First-principles data

BiSc6Se4 (space group Cmcm) by DFT (r2SCAN) => average Bi Bader charge -2.02 e, average Sc Bader charge 1.41 e, average Se Bader charge -1.60 e
Ba2HfO4 (space group Pbam) by DFT (r2SCAN) => average Ba Bader charge 1.53 e, average Hf Bader charge 2.66 e, average O Bader charge -1.43 e
La12ZrCo7 (space group R-3) by DFT (r2SCAN) => average La Bader charge 0.74 e, average Zr Bader charge 1.09 e, average Co Bader charge -1.42 e
tetragonal Ta5Si3 by DFT (r2SCAN) => average Ta Bader charge 0.76 e, average Si Bader charge -1.27 e
ordered Cd0.875Zn0.125Te (space group F-43m) by r2SCAN+rVV10 => average Cd Bader charge 0.60 e, average Zn Bader charge 0.63 e, average Te Bader charge -0.61 e
YTiS3 (space group P21/c) by DFT (r2SCAN) => average Y Bader charge 2.03 e, average Ti Bader charge 1.71 e, average S Bader charge -1.24 e
Ir3AuBi8 (space group R-3) by r2SCAN+rVV10 => average Ir Bader charge -0.83 e, average Au Bader charge -0.65 e, average Bi Bader charge 0.39 e
Mg6AlSn (space group P4/mmm) by DFT (r2SCAN) => average Mg Bader charge 1.22 e, average Al Bader charge -3.95 e, average Sn Bader charge -3.35 e
RbMnScF6 (space group P312) by r2SCAN+U => average Rb Bader charge 0.94 e, average Mn Bader charge 1.65 e, average Sc Bader charge 2.24 e, average F Bader charge -0.80 e
BaCdS2 (space group Pnma) by r2SCAN+rVV10 => average Ba Bader charge 1.48 e, average Cd Bader charge 0.90 e, average S Bader charge -1.19 e
quartz-type BPO4 (space group P3121) by DFT (r2SCAN) => average B Bader charge 2.48 e, average P Bader charge 3.95 e, average O Bader charge -1.61 e
Sr2GdCu2GaO7 (space group Ima2) by r2SCAN+U => average Sr Bader charge 1.61 e, average Gd Bader charge 2.15 e, average Cu Bader charge 1.10 e, average Ga Bader charge 1.85 e, average O Bader charge -1.35 e